Calculated properties

1. Zn on Al's site near the interface of amorphous Al2O3 on amorphous InGaZnO4, 4.9 Å into the amorphous Al2O3 from interface 2, at a site bonded to 5 O: HSE06 hybrid DFT (remark: one site in one model; this method missed its lab check) thermodynamic transition level ε(0/-1) relative to the valence band maximum of amorphous InGaZnO4 1.23 eV, CTL (0/-1) depth below the a-InGaZnO4 CBM 1.40 eV, thermodynamic transition level ε(0/-1) relative to the valence band maximum of amorphous Al2O3 0.92 eV, CTL (0/-1) depth below the a-Al2O3 CBM 4.51 eV
2. O vacancy with 2 of its neighboring O swapped for 2 N, near the a-SiO2/a-InGaZnO4 interface, 0.3 Å deep in a-SiO2, measured from interface 1: HSE06 hybrid DFT (remark: one site in one model; a metastable level; involves a charge at which two N have bonded as N2 or its anion; the defect moves or rebonds away from this site; includes a wider rearrangement of the stack; this method missed its lab check) thermodynamic transition level ε(+2/+1) relative to the valence band maximum of amorphous InGaZnO4 2.18 eV
3. O vacancy with 2 Al substituting for 2 neighboring Hf near the a-HfO2/a-InGaZnO4 interface, 0.0 Å deep in a-HfO2, measured from interface 1: HISS (remark: one site in one model; a metastable level in HSE06; the defect moves or rebonds away from this site; involves a charge at which the stack's own anions bond to each other; an unsure charge correction; the same calculation in HSE06 missed its lab check) thermodynamic transition level ε(+2/+1) relative to the valence band maximum of amorphous InGaZnO4 2.09 eV